gaseous VCl3(NHMe), name: trichloro(methylamido)vanadium | binary-encounter-Bethe (BEB) theory on G0W0 levels//ωB97X-D3(BJ) (remark: not checked against measurements) | total electron-impact ionization cross section at 10 eV 0.0224 Å² | total electron-impact ionization cross section at 12 eV 0.361 Å² | total electron-impact ionization cross section at 15 eV 2.77 Å² | total electron-impact ionization cross section at 20 eV 7.25 Å² | total electron-impact ionization cross section at 30 eV 13.3 Å² | total electron-impact ionization cross section at 50 eV 18.2 Å²
gaseous RhH(CO)4, name: tetracarbonylhydridorhodium | binary-encounter-Bethe (BEB) theory on G0W0 levels//ωB97X-D3(BJ) (remark: not checked against measurements) | total electron-impact ionization cross section at 10 eV 0.253 Å² | total electron-impact ionization cross section at 12 eV 0.912 Å² | total electron-impact ionization cross section at 15 eV 2.18 Å² | total electron-impact ionization cross section at 20 eV 5.28 Å² | total electron-impact ionization cross section at 30 eV 10.9 Å² | total electron-impact ionization cross section at 50 eV 16.0 Å²
gaseous Si(tBu)Cl2, name: (tert-butyl)dichlorosilicon | binary-encounter-Bethe (BEB) theory on G0W0 levels//ωB97X-D3(BJ) (remark: not checked against measurements) | total electron-impact ionization cross section at 10 eV 0.195 Å² | total electron-impact ionization cross section at 12 eV 0.603 Å² | total electron-impact ionization cross section at 15 eV 2.96 Å² | total electron-impact ionization cross section at 20 eV 8.15 Å² | total electron-impact ionization cross section at 30 eV 15.3 Å² | total electron-impact ionization cross section at 50 eV 20.8 Å²
gaseous Si(tBu)F2, name: (tert-butyl)difluorosilicon | binary-encounter-Bethe (BEB) theory on G0W0 levels//ωB97X-D3(BJ) (remark: not checked against measurements) | total electron-impact ionization cross section at 10 eV 0.119 Å² | total electron-impact ionization cross section at 12 eV 0.361 Å² | total electron-impact ionization cross section at 15 eV 1.47 Å² | total electron-impact ionization cross section at 20 eV 4.74 Å² | total electron-impact ionization cross section at 30 eV 10.1 Å² | total electron-impact ionization cross section at 50 eV 14.8 Å²
gaseous PtCp(OH), name: (cyclopentadienyl)(hydroxo)platinum | binary-encounter-Bethe (BEB) theory on G0W0 levels//ωB97X-D3(BJ) (remark: not checked against measurements) | total electron-impact ionization cross section at 10 eV 0.589 Å² | total electron-impact ionization cross section at 12 eV 1.96 Å² | total electron-impact ionization cross section at 15 eV 4.46 Å² | total electron-impact ionization cross section at 20 eV 8.92 Å² | total electron-impact ionization cross section at 30 eV 15.2 Å² | total electron-impact ionization cross section at 50 eV 20.3 Å²
gaseous 4-CF3C6H4NH2, name: 4-(trifluoromethyl)aniline | binary-encounter-Bethe (BEB) theory on G0W0 levels//ωB97X-D3(BJ) (remark: not checked against measurements) | total electron-impact ionization cross section at 10 eV 0.327 Å² | total electron-impact ionization cross section at 12 eV 1.00 Å² | total electron-impact ionization cross section at 15 eV 2.44 Å² | total electron-impact ionization cross section at 20 eV 6.04 Å² | total electron-impact ionization cross section at 30 eV 12.3 Å² | total electron-impact ionization cross section at 50 eV 18.3 Å²
gaseous Y(NH2)(OEt)2, name: amidodiethoxoyttrium | binary-encounter-Bethe (BEB) theory on G0W0 levels//ωB97X-D3(BJ) (remark: not checked against measurements) | total electron-impact ionization cross section at 10 eV 0.253 Å² | total electron-impact ionization cross section at 12 eV 1.41 Å² | total electron-impact ionization cross section at 15 eV 3.86 Å² | total electron-impact ionization cross section at 20 eV 8.96 Å² | total electron-impact ionization cross section at 30 eV 16.1 Å² | total electron-impact ionization cross section at 50 eV 22.2 Å²
gaseous TiF4(PMe3), name: tetrafluoro(trimethylphosphine)titanium | binary-encounter-Bethe (BEB) theory on G0W0 levels//ωB97X-D3(BJ) (remark: not checked against measurements) | total electron-impact ionization cross section at 10 eV 0.00562 Å² | total electron-impact ionization cross section at 12 eV 0.258 Å² | total electron-impact ionization cross section at 15 eV 1.11 Å² | total electron-impact ionization cross section at 20 eV 5.18 Å² | total electron-impact ionization cross section at 30 eV 11.7 Å² | total electron-impact ionization cross section at 50 eV 17.8 Å²
gaseous TiCp2Cl2, name: dichlorobis(cyclopentadienyl)titanium | binary-encounter-Bethe (BEB) theory on G0W0 levels//ωB97X-D3(BJ) (remark: not checked against measurements) | total electron-impact ionization cross section at 10 eV 0.589 Å² | total electron-impact ionization cross section at 12 eV 2.61 Å² | total electron-impact ionization cross section at 15 eV 6.89 Å² | total electron-impact ionization cross section at 20 eV 14.5 Å² | total electron-impact ionization cross section at 30 eV 25.3 Å² | total electron-impact ionization cross section at 50 eV 33.6 Å²
gaseous HfCl4(PMe3), name: tetrachloro(trimethylphosphine)hafnium | binary-encounter-Bethe (BEB) theory on G0W0 levels//ωB97X-D3(BJ) (remark: not checked against measurements) | total electron-impact ionization cross section at 10 eV 0.0346 Å² | total electron-impact ionization cross section at 12 eV 0.634 Å² | total electron-impact ionization cross section at 15 eV 4.55 Å² | total electron-impact ionization cross section at 20 eV 12.2 Å² | total electron-impact ionization cross section at 30 eV 22.3 Å² | total electron-impact ionization cross section at 50 eV 29.9 Å²
gaseous NiI(NH2), name: amidoiodonickel | binary-encounter-Bethe (BEB) theory on G0W0 levels//ωB97X-D3(BJ) (remark: not checked against measurements) | total electron-impact ionization cross section at 10 eV 0.256 Å² | total electron-impact ionization cross section at 12 eV 1.35 Å² | total electron-impact ionization cross section at 15 eV 3.17 Å² | total electron-impact ionization cross section at 20 eV 5.68 Å² | total electron-impact ionization cross section at 30 eV 8.90 Å² | total electron-impact ionization cross section at 50 eV 11.2 Å²
gaseous BMe2(dmp), name: (3-dimethylaminopropyl)dimethylborane | binary-encounter-Bethe (BEB) theory on Hartree-Fock orbitals with an ωB97M-V threshold (remark: not checked against measurements) | total electron-impact ionization cross section at 10 eV 0.148 Å² | total electron-impact ionization cross section at 12 eV 0.679 Å² | total electron-impact ionization cross section at 15 eV 2.57 Å² | total electron-impact ionization cross section at 20 eV 7.56 Å² | total electron-impact ionization cross section at 30 eV 15.2 Å² | total electron-impact ionization cross section at 50 eV 21.7 Å²
gaseous TaCl4(OPh), name: tetrachloro(phenoxo)tantalum | binary-encounter-Bethe (BEB) theory on G0W0 levels//ωB97X-D3(BJ) (remark: not checked against measurements) | total electron-impact ionization cross section at 10 eV 0.170 Å² | total electron-impact ionization cross section at 12 eV 1.03 Å² | total electron-impact ionization cross section at 15 eV 4.77 Å² | total electron-impact ionization cross section at 20 eV 12.4 Å² | total electron-impact ionization cross section at 30 eV 22.8 Å² | total electron-impact ionization cross section at 50 eV 31.2 Å²
gaseous Te(SMe)2, name: bis(methanethiolato)tellurium | binary-encounter-Bethe (BEB) theory on G0W0 levels//ωB97X-D3(BJ) (remark: not checked against measurements) | total electron-impact ionization cross section at 10 eV 0.921 Å² | total electron-impact ionization cross section at 12 eV 2.60 Å² | total electron-impact ionization cross section at 15 eV 5.51 Å² | total electron-impact ionization cross section at 20 eV 10.3 Å² | total electron-impact ionization cross section at 30 eV 16.4 Å² | total electron-impact ionization cross section at 50 eV 20.1 Å²
gaseous TeH(NHtBu), name: (tert-butylamido)hydridotellurium | binary-encounter-Bethe (BEB) theory on Hartree-Fock orbitals with an ωB97M-V threshold (remark: not checked against measurements) | total electron-impact ionization cross section at 10 eV 0.582 Å² | total electron-impact ionization cross section at 12 eV 1.45 Å² | total electron-impact ionization cross section at 15 eV 3.30 Å² | total electron-impact ionization cross section at 20 eV 7.28 Å² | total electron-impact ionization cross section at 30 eV 12.9 Å² | total electron-impact ionization cross section at 50 eV 17.3 Å²